First-principles data

Formula, Symmetry, Case, Method, Remark, Energy of substitution [eV]
Bi5SbS3Te6, -, "Se_Te center (site 2 of 6) in a sheet, sublattice concentration 1/12", GGA-PBEsol, -, -0.41
TlY3, "R-3m, #166", "In_Tl center, +0.75% (111) epitaxial strain, dopant fraction 1/9", r²SCAN, -, -0.40
delafossite AlAgO2, "R-3m, #166", "P_Al center, sublattice concentration 1/7", HSE, doubtful: it includes the strain energy of another functional's geometry, 5.13
Na4KI5, "Immm, #71", "Ca_K center, sublattice concentration 1/5", DFT-LDA, doubtful: it includes the strain energy of another functional's geometry, 1.38
Rb2Po3, "Cc, #9", "Cs_Rb center (site 2 of 2), sublattice concentration 1/12", GGA-PBEsol, -, -0.12
Fe3Pd13, Amm2, "Ag substituting for Pd (site 3 of 7), 1 in 26", HSE, doubtful: it includes the strain energy of another functional's geometry, 0.37
LTO CuLa2O4, -, "Al_Cu center, sublattice concentration 1/4", SOGGA11, doubtful: it includes the strain energy of another functional's geometry, -6.05
beta-Lu2Si2O7, -, "Ir_Lu center, sublattice concentration 1/6", SevenNet-l3i5 (machine-learned potential), -, 10.04
InAu2AgSb2, "P-4m2, #115", "Li_Ag center, sublattice concentration 1/4", HSE, -, -1.47
Al2Ga2N3As, "P1, #1", "Ge_As center (next to 1 Al and 3 Ga), sublattice concentration 1/4", SOGGA, doubtful: it includes the strain energy of another functional's geometry, 0.53
tetra-auricupride (CuAu), -, "W_Cu center, sublattice concentration 1/16", BEEF-vdW, -, 2.41
Y2NCl3, Pbcn, "Br substituting for Cl (3-fold site), 1 in 12", r²SCAN, -, 0.62